First-principles data

C4H22Cl3O10Pr in P-1 / r2SCAN+rVV10 / m_e* (22° from a*) 0.58 m_0 / electron effective mass along a direction 14° from [1−11] 0.71 m_0 / electron effective mass along a direction 9° from [111] 0.77 m_0
IrSe2F in R3m / r2SCAN+rVV10 / effective mass of conduction electrons within the a–b plane 1.0 m_0 / c-axis electron effective mass 18 m_0
MnP2O7 in P21/c / r2SCAN+U / c-axis electron effective mass 0.57 m_0 / effective mass of electrons along the crystallographic b axis 0.80 m_0 / m_e* (⊥ bc) 50 m_0
C18H16BrNO4 in P21 / r2SCAN+rVV10 / effective mass of electrons along the crystallographic b axis 4.7 m_0 / m_e* (13° from a*) 30 m_0
PmRhTeO6 in P-31c / r²SCAN / effective mass of conduction electrons within the a–b plane 3.4 m_0 / c-axis electron effective mass 6.2 m_0
Na4CaCl6 in Cmcm / r²SCAN / electron effective mass along a 0.61 m_0 / effective mass of electrons along the crystallographic b axis 1.7 m_0 / c-axis electron effective mass 40 m_0
Ac3Ta2N5S2 in I4/mmm / r²SCAN / effective mass of conduction electrons within the a–b plane 0.14 m_0
Ac2CdCl8 in C2/m / r2SCAN+rVV10 / effective mass of electrons along the crystallographic b axis 0.61 m_0 / m_e* (8° from a*) 0.93 m_0 / m_e* at 8° from c 3.3 m_0